{"compound": "Nb-Au-Zn compound NbAu4Zn3", "space_group": "#123", "method": "DFT-r2SCAN", "formation energy [eV/atom]": -0.21}
{"compound": "C13H19N3S2", "space_group": "#2", "method": "r²SCAN+rVV10", "formation energy [eV/atom]": -0.05}
{"compound": "barium neodymium ruthenium oxide Ba3NdRu2O9", "space_group": "#176", "method": "DFT-r2SCAN", "formation energy [eV/atom]": -2.45}
{"compound": "Mg-In-Ga compound Mg4In3Ga3", "space_group": "#220", "method": "DFT-r2SCAN", "formation energy [eV/atom]": -0.04}
{"compound": "Ni-Pt-Zn compound Ni5Pt6Zn", "space_group": "#71", "method": "DFT-r2SCAN", "formation energy [eV/atom]": -0.21}
{"compound": "Mg4Au5Al", "space_group": "P4/mmm", "method": "DFT-r2SCAN", "formation energy [eV/atom]": -0.55}
{"compound": "Sr-Pd-Sn compound Sr3Pd3Sn", "space_group": "#63", "method": "DFT-r2SCAN", "formation energy [eV/atom]": -0.69}
{"compound": "sodium silver iridium chloride NaAg2IrCl8", "space_group": "#10", "method": "r²SCAN+rVV10", "formation energy [eV/atom]": -0.90}
{"compound": "Nb-Co-Zn compound Nb2Co4Zn3", "space_group": "#12", "method": "DFT-r2SCAN", "formation energy [eV/atom]": -0.12}
{"compound": "CoH4C6O3", "space_group": "#2", "method": "r²SCAN+rVV10", "formation energy [eV/atom]": -0.32}
{"compound": "K3Sc2NpS6", "space_group": "C2/m", "method": "DFT-r2SCAN", "formation energy [eV/atom]": -2.00}
{"compound": "strontium magnesium indium germanide SrMg2InGe", "space_group": "#107", "method": "DFT-r2SCAN", "formation energy [eV/atom]": -0.47}
{"compound": "BaMg6Ga2", "space_group": "P4/mmm", "method": "DFT-r2SCAN", "formation energy [eV/atom]": -0.22}
{"compound": "calcium lanthanum yttrium telluride Ca3LaY2Te6", "space_group": "#12", "method": "r²SCAN+rVV10", "formation energy [eV/atom]": -1.76}
{"compound": "cesium lead copper chloride Cs2PbCuCl5", "space_group": "#36", "method": "r²SCAN+rVV10", "formation energy [eV/atom]": -1.66}
{"compound": "Sc-Fe-Ga compound Sc12Fe6Ga", "space_group": "#204", "method": "DFT-r2SCAN", "formation energy [eV/atom]": -0.05}
{"compound": "protactinium plutonium oxide Pa2PuO7", "space_group": "#166", "method": "DFT-r2SCAN", "formation energy [eV/atom]": -3.76}
{"compound": "sodium copper neptunium chloride NaCuNpCl6", "space_group": "#163", "method": "r²SCAN+U+rVV10", "formation energy [eV/atom]": -1.79}
{"compound": "Sr-Ag-Bi compound SrAg4Bi2", "space_group": "#166", "method": "DFT-r2SCAN", "formation energy [eV/atom]": -0.25}
{"compound": "cerium silver tin bromide CeAg2SnBr8", "space_group": "#10", "method": "r²SCAN+rVV10", "formation energy [eV/atom]": -1.06}
{"compound": "europium ytterbium nitride Eu2YbN2", "space_group": "#164", "method": "r²SCAN+rVV10", "formation energy [eV/atom]": -1.25}
{"compound": "K2VCl4F", "space_group": "#123", "method": "r²SCAN+U+rVV10", "formation energy [eV/atom]": -2.20}
{"compound": "barium nickel silicide BaNi2Si2", "space_group": "#139", "method": "DFT-r2SCAN", "formation energy [eV/atom]": -0.52}
{"compound": "NaOs2O2Cl6", "space_group": "#71", "method": "r²SCAN+rVV10", "formation energy [eV/atom]": -1.10}
{"compound": "KTc2O2F9", "space_group": "#13", "method": "r²SCAN+rVV10", "formation energy [eV/atom]": -2.38}
{"compound": "CaNp(PO4)2", "space_group": "#5", "method": "r²SCAN+U", "formation energy [eV/atom]": -3.08}
{"compound": "Rb(O2)4", "space_group": "C2/m", "method": "r²SCAN+rVV10", "formation energy [eV/atom]": -0.38}
{"compound": "Rb2Gd2TeS3", "space_group": "#156", "method": "r²SCAN+rVV10", "formation energy [eV/atom]": -1.99}
{"compound": "Ba-Pd-Ag compound Ba5PdAg2", "space_group": "#15", "method": "DFT-r2SCAN", "formation energy [eV/atom]": -0.28}
{"compound": "C6H22BiCl6N3O", "space_group": "#2", "method": "r²SCAN+rVV10", "formation energy [eV/atom]": -0.55}
{"compound": "potassium strontium tin selenide K2SrSnSe4", "space_group": "#121", "method": "r²SCAN+rVV10", "formation energy [eV/atom]": -1.37}
{"compound": "potassium scandium sulfide KSc5S8", "space_group": "#12", "method": "DFT-r2SCAN", "formation energy [eV/atom]": -2.15}